Computed values

crystal	symmetry	theory	shear modulus (VRH average) [GPa]	VRH-averaged elastic modulus E [GPa]	c11 [GPa]	c12 [GPa]	c13 [GPa]
HfSSe	P3m1	LDA	32.01	77.46	143.1	28.78	11.77